PtCu3 (space group I4/mmm)
functional: EAM (force field)
V/N: 11.8 Å³ per atom